Simulation summary

Compound & System & Functional & Remark & Result \\
\hline
amorphous Al2O3 with 7.2 OH per nm² & C atom (bonded to N and 3 C) of intact adsorbed Ta(NtBu)(NEt2)3, coverage 0.45 per nm² & PBEsol ΔSCF on r²SCAN+rVV10 geometries & not checked against measurements; one small patch, and a learned potential made the glass; the surface is metastable, as it has a lower form; at best metastable, as a reacted form is lower & core-level C 1s binding-energy shift (relative to C bonded to N and 3 C in gaseous Ta(NtBu)(NEt2)3) -0.55 eV \\
SiO$_{2}$ (amorphous, dried, strained and exposed Si, free OH: 1.4/nm²) & C atom (bonded to 2 H, N and C) of intact adsorbed (3-aminopropyl)triethoxysilane, surface concentration Γ = 0.69 nm⁻² & PBEsol ΔSCF on r²SCAN+rVV10 geometries & not checked against measurements; one small patch, and a learned potential made the glass; the surface is metastable, as it has a lower form & core-level C 1s binding-energy shift (relative to C bonded to 2 H, N and C in gaseous APTES) 1.34 eV \\
hydroxylated monoclinic HfO2(-111), with 2.3 terminal OH and 2.3 bridging OH per nm² & C atom (bonded to 2 H, N and C; one of 4 alike) of intact adsorbed SiH2(NEt2)2, coverage 0.57 per nm² & r²SCAN ΔSCF on r²SCAN+rVV10 geometries & not checked against measurements & C 1s XPS binding-energy shift from gaseous BDEAS C bonded to 2 H, N and C -0.99 eV; initial-state part of the C 1s shift (relative to C bonded to 2 H, N and C in gaseous SiH2(NEt2)2) 0.14 eV; final-state (screening) part of the C 1s shift (relative to C bonded to 2 H, N and C in gaseous SiH2(NEt2)2) -1.13 eV \\